Computed values

When Sr3W2O9 [R-3c] is calculated with r²SCAN shifted to the HSE06 gap, the n(E ⊥ c) at 589 nm is 2.11 and the RI at 589 nm (along c) is 1.99.

When BaNa₂O₄Pb [#121] is calculated with r²SCAN shifted to the HSE06 gap, the n(E ⊥ c) at 589 nm is 2.01 and the RI at 589 nm (along c) is 2.00.

When GdH₈N₄Rb [#15] is calculated with r²SCAN shifted to the HSE06 gap, the refractive index at 589 nm for light polarized at 45° to a is 1.66, the n at 589 nm along the indicatrix axis 18° from the crystallographic c axis is 1.70 and the refractive index along the b axis at 589 nm is 1.70.

When O₁₁P₂W₂ [#62] is calculated with r²SCAN shifted to the HSE06 gap, the index of refraction along a at a wavelength of 589 nm is 1.96, the refractive index along the b axis at 589 nm is 1.93 and the RI at 589 nm (along c) is 1.99.

When CaYAuTe2Se [Cmcm] is calculated with r²SCAN+rVV10 shifted to the HSE06 gap, the index of refraction along a at a wavelength of 589 nm is 3.71, the refractive index along the b axis at 589 nm is 3.77 and the RI at 589 nm (along c) is 3.54.

When IOSm [#129] is calculated with r²SCAN+rVV10 shifted to the HSE06 gap, the n(E ⊥ c) at 589 nm is 2.23 and the RI at 589 nm (along c) is 2.11.

We ran r²SCAN shifted to the HSE06 gap on AsNbO₆Sr [#149] and found that its n(E ⊥ c) at 589 nm is 2.03 and its RI at 589 nm (along c) is 1.88.

When F₅LiNaSc [#15] is calculated with r²SCAN shifted to the HSE06 gap, the RI at 589 nm (along c) is 1.39, the refractive index along the b axis at 589 nm is 1.41 and the refractive index n at 589 nm for polarisation normal to (100) is 1.42.

When H₆K₂O₆Po [#148] is calculated with r²SCAN shifted to the HSE06 gap, the n(E ⊥ c) at 589 nm is 1.84 and the RI at 589 nm (along c) is 1.85.

When YbWN3 [C2/c] is calculated with r²SCAN shifted to the HSE06 gap, the refractive index at 589 nm for light polarized at 17° to a is 2.60, the refractive index n at 13° from [010] (λ = 589 nm) is 2.61 and the n at 589 nm along the indicatrix axis 34° from the crystallographic c axis is 2.71.

We ran r²SCAN shifted to the HSE06 gap on AsBaNaO₄ [#156] and found that its n(E ⊥ c) at 589 nm is 1.72 and its RI at 589 nm (along c) is 1.76.

When delta-Gd₂O₇Si₂ [#62] is calculated with r²SCAN shifted to the HSE06 gap, the index of refraction along a at a wavelength of 589 nm is 1.74, the refractive index along the b axis at 589 nm is 1.75 and the RI at 589 nm (along c) is 1.74.

We ran r²SCAN+rVV10 shifted to the HSE06 gap on Ca6PN2I3 [C2/m] and found that its refractive index along the b axis at 589 nm is 2.43, its index of refraction along a at a wavelength of 589 nm is 2.43 and its n(589 nm, E ⊥ ab) is 2.46.

We ran r²SCAN shifted to the HSE06 gap on F₈Li₂NpSc [#5] and found that its refractive index at 589 nm for light polarized at 19° to a is 1.55, its n at 589 nm along the indicatrix axis 63° from the crystallographic c axis is 1.57 and its refractive index along the b axis at 589 nm is 1.58.

When BiFO [#57] is calculated with r²SCAN shifted to the HSE06 gap, the index of refraction along a at a wavelength of 589 nm is 2.10, the refractive index along the b axis at 589 nm is 2.20 and the RI at 589 nm (along c) is 2.19. In experiments on BiFO (zavaritskite, P4/nmm), the refractive index is 2.213 (at 589 nm, in the basal plane) and the refractive index is 2.213 (at 589 nm).

When Cl₇Cu₂Rb₃ [#68] is calculated with r²SCAN+rVV10 shifted to the HSE06 gap, the index of refraction along a at a wavelength of 589 nm is 2.23, the refractive index along the b axis at 589 nm is 2.44 and the RI at 589 nm (along c) is 2.23.

We ran r²SCAN shifted to the HSE06 gap + spin-orbit coupling on Cd₂Cs₂PbTe₄ [#12] and found that its refractive index at 589 nm nearly normal to the ab plane is 3.09, its refractive index at 589 nm for light polarized at 3° to a is 3.26 and its refractive index along the b axis at 589 nm is 3.32.

When La2MgS4 [Pnma] is calculated with r²SCAN+rVV10 shifted to the HSE06 gap, the index of refraction along a at a wavelength of 589 nm is 2.32, the refractive index along the b axis at 589 nm is 2.35 and the RI at 589 nm (along c) is 2.29.

We ran r²SCAN+U shifted to the HSE06 gap on FeHoO₆Te [#163] and found that its n(E ⊥ c) at 589 nm is 2.02 and its RI at 589 nm (along c) is 1.93.

When C₁₂H₁₈CuN₄O₄ [#4] is calculated with r²SCAN+rVV10 shifted to the HSE06 gap, the refractive index at 589 nm for light polarized at 28° to a is 1.71, the refractive index along the b axis at 589 nm is 1.71 and the n at 589 nm along the indicatrix axis 15° from the crystallographic c axis is 1.81.

When I₂SYb₂ [#166] is calculated with r²SCAN+rVV10 shifted to the HSE06 gap, the n(E ⊥ c) at 589 nm is 2.90 and the RI at 589 nm (along c) is 2.79.

We ran r²SCAN+rVV10 shifted to the HSE06 gap on C₁₅H₁₀BrClO₃S [#2] and found that its refractive index at 589 nm for light polarized at 32° to a is 1.73, its refractive index n at 20° from [010] (λ = 589 nm) is 1.90 and its n at 589 nm along the indicatrix axis 4° from the crystallographic c axis is 2.03.

When Sr2HgNpS5 [Cmc21] is calculated with r²SCAN+rVV10 shifted to the HSE06 gap, the index of refraction along a at a wavelength of 589 nm is 2.72, the refractive index along the b axis at 589 nm is 2.60 and the RI at 589 nm (along c) is 2.61.

When CdF₈Tl₆ [#148] is calculated with r²SCAN shifted to the HSE06 gap, the n(E ⊥ c) at 589 nm is 1.99 and the RI at 589 nm (along c) is 2.10.